We ran r²SCAN on a (110)-oriented surface of TiCaSiO$_{5}$ (space group C2/c, #15) (outermost layer O, subsurface CaSiO, from the bulk band edges) and found that its IP is 7.98 eV.

We ran r²SCAN on a (111)-oriented surface of Ni$_{4}$MgCa (space group F$\bar{4}$3m, #216) (outermost layer half a layer of Ni, subsurface Ca and, on the other side, outermost layer half a layer of Ni, subsurface Mg) and found that its mean specific surface energy is 1.51 J m⁻² and its azimuthally averaged mean surface stress (tensile > 0) is 2.3 N/m.

We ran r²SCAN on the (103) surface of LiErO2 (space group I41/amd) (ending in Er over O) (remark: 4f levels left out) and found that its unoccupied surface-state position below the conduction band edge is 1.72 eV and its average surface stress (f$_{xx}$ + f$_{yy}$)/2 (positive in tension) is 0.5 N/m.

When the O self-interstitial (O$_{\mathrm{i}}$) in Bi$_{6}$MgO$_{16}$S$_{2}$ (space group C2, #5) (in the growth that favours it most) is calculated with r2SCAN with HSE06 band edges (remark: further charges may be stable), the energy of defect formation with the Fermi level at the gap centre is 2.45 eV.

We ran HSE on a (001)-oriented surface of Rh2O3(II)-type In$_{2}$O$_{3}$ (outermost layer half a layer of O, subsurface O and In, from the bulk band edges) and found that its conduction band minimum below the vacuum level is 5.27 eV. As measured, In2O3 (Ia-3) has an electron affinity of 4.5 eV.

We ran r2SCAN+U+rVV10 on the (001) surface of TiCl3 (space group C2/c) (ending in 3 Cl over 2 Ti, pattern: 2 of 2 that end so, from the bulk band edges) and found that its conduction band minimum below the vacuum level is 4.94 eV.

When a (11$\bar{1}$)-oriented surface of V$_{2}$MgO$_{6}$ (space group C2/c, #15) (outermost layer O, subsurface V, from the bulk band edges) is calculated with HSE, the IP is 9.70 eV.

We ran r²SCAN on a (111)-oriented surface of full-Heusler TiRu$_{2}$Si (outermost layer half a layer of Ti, subsurface Ru) and found that its average surface stress (f$_{xx}$ + f$_{yy}$)/2 (positive in tension) is 2.9 N/m.

We ran r2SCAN+rVV10 on a (101)-oriented surface of Ba$_{3}$GeO (space group I4/mcm, #140) (outermost layer half a layer of BaGe, subsurface Ba) and found that its vacuum work function is 2.27 eV.

We ran r2SCAN+rVV10 on a (001)-oriented surface of L-SbOF (outermost layer Sb, subsurface O) and found that its average surface stress (f$_{xx}$ + f$_{yy}$)/2 (positive in tension) is 0.0 N/m.

When a (101)-oriented surface of Ruddlesden-Popper Cu$_{2}$K$_{3}$F$_{7}$ (outermost layer half a layer of F, subsurface CuF, F and K) is calculated with r²SCAN, the sphere-integrated magnetisation of the outermost copper atoms is 0.70 Bohr magnetons.

When the (010) surface of Bi4MgO8 (space group P-1) (ending in half a plane of Bi over O, from the bulk band edges) is calculated with HSE, the IP is 5.30 eV.

We ran r2SCAN with HSE06 band edges on the O vacancy (V$_{\mathrm{O}}$) in tetragonal WSrO$_{4}$ (remark: further charges may be stable) and found that its emission linewidth at room temperature for hole capture by the 0 charge state is 0.58 eV.

We ran HSE on C incorporated on the P sublattice (C$_{\mathrm{P}}$) in CuAu-ordered GaAs$_{0.5}$P$_{0.5}$ (space group P$\bar{4}$m2, #115) and found that its (0/-) defect level above the top of the valence band is 0.03 eV and its (0/-) defect level below the bottom of the conduction band is 1.86 eV.

When a (10$\bar{1}$1)-oriented surface of Al$_{2}$Ga$_{2}$ScLa (space group P$\bar{3}$m1, #164) (outermost layer half a layer of Sc, subsurface Ga) is calculated with r²SCAN, the shift of the outer Sc atoms toward the vacuum, relative to the slab midplane is -0.11 Å.

When Ti$_{3}$Rb$_{3}$P$_{7}$S$_{25}$ (space group P6$_{3}$, #173) is calculated with r2SCAN+rVV10, the energy above the convex hull is 0.0 meV/atom, the cohesion energy is 3.93 eV atom⁻¹ and the density is 2.38 g/cm³.

When a dilute Mg solute in BaNi2Si (space group Pmmn) is calculated with r²SCAN (remark: it replaces Si; with a chemical potential of -1.82 eV for the replaced atom), the impurity solution energy relative to its pure element is 0.55 eV.

We ran r²SCAN on a (130)-oriented surface of CoMo$_{3}$B$_{3}$ (space group Cmcm, #63) (outermost layer 2 B, subsurface Mo$_{2}$B) and found that its shift of the outer B atoms toward the vacuum, relative to the slab midplane is -0.07 Å.

When H in an interstitial position (H$_{\mathrm{i}}$) in Bi$_{2}$AgSe$_{3}$Cl (space group P2$_{1}$/m, #11) (in the growth that favours it most) is calculated with r2SCAN+rVV10 with HSE06 band edges, the ΔE$_{f}$(q = +1) with the Fermi energy at the VBM is 0.78 eV and the ΔE$_{f}$(q = -1) with the Fermi energy at the VBM is 2.37 eV.

When Ru$_{3}$YbB$_{2}$ (space group P6/mmm, #191) is calculated with r²SCAN, the magnetic moment is 0.15 μ_B/atom.

When a random solid solution of Ni$_{0.75}$Zn$_{0.25}$TiO$_{3}$ (space group R$\bar{3}$, #148) is calculated with HSE, the calculated E$_{g}$ is 4.31 eV.

We ran HSE on CmBr3 (space group Cmcm) and found that its calculated 1L band gap is 4.27 eV.

When F on O's site in ilmenite-type ZnTiO3 (space group R-3) is calculated with HSE (remark: further charges may be stable), the (+/0) defect level above the top of the valence band is 3.94 eV and the (+/0) defect level below the bottom of the conduction band is 0.94 eV.

We ran r²SCAN on a (001)-oriented surface of AuCa$_{2}$ (space group Pnma, #62) (outermost layer Ca, subsurface Au, Ca and Ca) and found that its vacuum work function is 2.84 eV.

We ran HSE on a F–C defect pair (F$_{\mathrm{i}}$–C$_{\mathrm{O}}$) in monoclinic HfO$_{2}$ (space group P2$_{1}$/c, #14) (remark: C_O–F_i(+5) can rearrange into a lower defect; C_O–F_i(+5) may not be converged; C_O–F_i(+4) can rearrange into a lower defect; C_O–F_i can rearrange into a lower defect) and found that its (5+/4+) defect level above the top of the valence band is 1.37 eV and its (5+/4+) defect level below the bottom of the conduction band is 4.31 eV.

We ran r2SCAN+rVV10 on PdSr$_{3}$ (space group Cmcm, #63) and found that its basal spacing of the crystal is 7.01 Å and its closest atomic contact between neighboring layers is 4.33 Å.

When a (10$\bar{1}$1)-oriented surface of PtTmP (space group P$\bar{6}$m2, #187) (outermost layer P, subsurface Tm) is calculated with r²SCAN, the vacuum work function is 4.06 eV.

We ran r2SCAN+rVV10 on a (001)-oriented surface of C$_{12}$H$_{24}$MgO$_{2}$ (space group P$\bar{1}$, #2) (outermost layer H$_{2}$C, subsurface 3 H, from the bulk band edges) and found that its conduction band minimum below the vacuum level is 0.16 eV.

We ran r2SCAN+rVV10 on a ($\bar{1}$11)-oriented surface of C$_{20}$H$_{12}$FeN$_{8}$Pd (space group P$\bar{1}$, #2) (outermost layer H, subsurface H (out of CH), half a layer of N, half a layer of C, C, half a layer of N, C (out of CH), CH$_{2}$ and C, from the bulk band edges) and found that its conduction band minimum below the vacuum level is 3.31 eV.

We ran r²SCAN on a (100)-oriented surface of FePSe (space group P2$_{1}$/c, #14) (outermost layer Se, subsurface Fe, from the bulk band edges) and found that its conduction band minimum below the vacuum level is 4.92 eV.

When N on Te's site in Sr2TeF2 (space group I4/mmm) is calculated with r2SCAN with HSE06 band edges, the zero-phonon line energy E$_{ZPL}$ for capture of a hole by the defect with charge -1 is 1.70 eV, the d$_{FC}$ (hole capture, initial charge state -1) is 0.78 eV, the peak photon energy emitted if hole capture by the -1 charge state is radiative is 0.92 eV and the emission linewidth at room temperature for hole capture by the -1 charge state is 0.49 eV.

When a (100)-oriented surface of WSrBa$_{2}$O$_{6}$ (space group I4/m, #87) (outermost layer O, subsurface O and Ba$_{2}$SrWO$_{2}$, from the bulk band edges) is calculated with r²SCAN, the IP is 5.85 eV.